DFT results

Q: What does BEEF-vdW on rescaled rev-vdW-DF2 geometries give for stepped Ir(211) with one Ir atom at a depth of 0.7 Å replaced by Ge (remark: the same calculation in rev-vdW-DF2 missed its lab check on pure metals)?
A: The Ge-for-Ir substitution energy vs. solid germanium and iridium is -0.97 eV and the E_seg (vs. equivalent site 4.6 Å deep, negative when this site is preferred) is -1.53 eV.

Task: estimate the LAK on r2SCAN geometries result for an O vacancy (charge +1; the missing O was bonded to 2 Ga and 1 Zn; nearest metals Ga at 1.7 Å, Ga at 1.8 Å, Zn at 3.3 Å, Ga at 3.9 Å and In at 3.9 Å) in low-density a-InGaZnO4 (ρ = 5.24 g/cm³) (remark: not checked against measurements; a learned potential made the glass; this form is never the stable one in HSE06).
Answer: rms EPR linewidth ΔB_rms (whole pattern, In, Ga and H hyperfine structure) 73.8 mT, standard deviation of the complete electron paramagnetic resonance line shape from hyperfine coupling to all indium, gallium and hydrogen nuclei but the single largest contributor 13.1 mT and spin participation ratio (as a fraction of a cell of about 170 atoms) 0.042

Task: estimate the r²SCAN result for the Li-H pair (Li_Zn–H_i) in wurtzite ZnO (charge 0) (remark: such values missed their lab check, which had only other elements).
Answer: zinc 2p initial-state chemical shift in binding energy, referenced to the perfect lattice and averaged over the 3 atoms in the lower-valued of 2 distinct sets lying 3.2 Å from the centre of the defect -0.14 eV, initial-state ΔEB(Zn 2p) w.r.t. perfect crystal (avg. of 3 atoms at r = 3.2 Å from defect center, higher-valued of 2 site types at this r) 0.27 eV and Zn 2p ΔBE (initial state, defective minus perfect crystal, 3-atom average at 3.4 Å from the defect center) 0.00 eV

Q: What does PBEsol + Boltzmann transport with electron-phonon scattering give for YAg2 in I4/mmm (remark: the same calculation in r2SCAN missed its lab check)?
A: The ρph along the a axis at 295 K is 10.1 μΩ-cm, the ρc(295 K), phonon-limited is 11.4 μΩ-cm, the resistivity due to phonon scattering at T = 295 K (1/σ_avg, with σ averaged over directions) is 10.5 μΩ-cm and the carrier mean free path of the electrons at 295 K, as the ρλ product over the electron-phonon resistivity is 15.1 nm.

Task: estimate the HSE06 ΔSCF on r2SCAN+rVV10 geometries result for a C atom (bonded to 3 H and C; 1.9 Å above the adsorbate-free surface's top heavy atom; one of 2 alike) of intact adsorbed AlEt3 on clean m-HfO2(-111) (coverage 0.76 per nm²) (remark: its lab check passed, but had no case like this).
Answer: C 1s binding energy (referenced to the vacuum level of the adsorbate-free surface, calibrated to one measured line) 289.71 eV

Q: What does PBE0-D3(BJ) give for the gas-phase reaction BiMe2(OEt) → BiMe2 + OEt?
A: The R(Bi-O_LG) in the reactant, LG = leaving group is 2.078 Å, the total Wiberg-Mayer bond index to the leaving ligand is 0.73, the relaxed bond force constant k_relaxed for the bond that dissociates is 254 N/m, the Bader fragment charge of the leaving ligand before dissociation is -0.61 e and the electronic dissociation energy to unrelaxed fragments is 268 kJ mol⁻¹.

Q: What does r2SCAN-D4//ωB97X-D3(BJ) give for the dissociative attachment of a free electron to OsOF (gas phase, products OsF⁻ and O) (remark: not checked against measurements)?
A: The thermochemical reaction threshold ΔE(0 K) is 4.34 eV.

Task: estimate the r2SCAN+rVV10 result for CH4 adsorbed on amorphous SiO2 with 2.1 OSiMe3 and 2.1 OH per nm² (coverage 0.69 per nm², intact) (remark: not checked against measurements; one small patch, and a learned potential made the glass; the surface is metastable, as it has a lower form).
Answer: adsorption energy E_ads (negative = exothermic) -0.19 eV